NaHg2O2Br [C2/c]
functional: r2SCAN+rVV10
bulk modulus B_0: 40 GPa

C2FeY2 [Pnma]
functional: r2SCAN
calculated density: 5.53 g/cm^3
formation energy ΔE_cp relative to the most competing phases: 80 meV/atom
cohesive energy per atom: 5.92 eV/atom
N(E_F): 0.33 per eV per atom

C2O2PTa4 [P63/mmc]
functional: r2SCAN+rVV10
calculated density: 11.98 g/cm^3
formation energy ΔE_cp relative to the most competing phases: 134 meV/atom
cohesive energy per atom: 7.86 eV/atom
N(E_F): 0.29 per eV per atom

AlHfPt2 [P63/mmc]
functional: r2SCAN
magnetic moment: 0.00 Bohr magnetons per atom